Simulation summary

5-atom niobium cluster on the (0001) surface of ruthenium, most stable structure located, not reacted with the substrate
functional: r2SCAN+rVV10
remark: this method missed its lab check
island binding energy per atom with respect to well-separated adatoms (> 0 if bound): -0.18 eV
adatom detachment energy (one atom, final state an isolated adatom): -0.24 eV
formation energy per atom with respect to bulk metal: 0.07 eV
Eb/n relative to isolated gas-phase atoms (positive = bound): 6.69 eV
fragmentation energy into adsorbed clusters of 3 and 2 atoms: -0.38 eV

TlCu6S4 (I4/mmm), r2SCAN structure
functional: PBEsol + Boltzmann transport with a constant relaxation time
remark: the same calculation in r2SCAN missed its lab check on Hall coefficients for a constant mean free path; so anisotropic that a polycrystal's value can lie far from the mean
ordinary RH (B ∥ a, B → 0, 295 K): 2.77 ×10⁻¹⁰ m³/C
low-field ordinary RH (295 K, H ∥ c): 4.68 ×10⁻¹⁰ m³/C
directional mean of the ordinary Hall coefficient for ωcτ ≪ 1 at 295 K (RH < 0 for electrons): 3.40 ×10⁻¹⁰ m³/C